compound & symmetry & theory & formation energy [eV per atom] \\
\hline
Rh₂TiIn & I4/mmm, no. 139 & r2SCAN & -0.77 \\
NaCu₂VSe₄ & P4̄2m, no. 111 & r2SCAN+rVV10 & -0.69 \\
K5AsS4F2 & Amm2 & r2SCAN+rVV10 & -1.62 \\
Ca₂Zn₄InGa₃ & P4̄m2, no. 115 & r2SCAN & -0.38 \\